Computed values

formula  symmetry  system  theory  remark  γ_surf [J/m^2]
K2Pb2Ge2O7  P-3, trigonal  (10-10) facet, film thickness 15.0 Å  r2SCAN meta-GGA  -  0.67
Ag2HgSiS3Te  Cm  (010) surface, 11.9 Å film  HSE06 hybrid DFT  -  0.21
intermetallic MnCuGa  P63/mmc, hexagonal  (10-10) facet, film thickness 10.6 Å  DFT-LDA  doubtful: it includes the strain energy of another functional's geometry  2.31
KBiSSe  R3m, rhombohedral  (11-20) facet, film thickness 10.4 Å  WC  doubtful: it includes the strain energy of another functional's geometry  0.54
Ga4BP4Sb  R3m, rhombohedral  (11-20) facet, film thickness 3.8 Å  HSE06 hybrid DFT  doubtful: it includes the strain energy of another functional's geometry  0.35
intermetallic MgScPtAu  F-43m, cubic  (110) facet, film thickness 6.9 Å  r2SCAN meta-GGA  -  1.18
intermetallic Ru5Rh  Cm, monoclinic  (010) facet, film thickness 8.1 Å  DFT (PBEsol)  -  3.75
strontium silver phosphide SrAgP  P63/mmc, hexagonal  (11-20) facet, film thickness 4.4 Å  r2SCAN+D4+SOC  doubtful: it includes the strain energy of another functional's geometry  0.98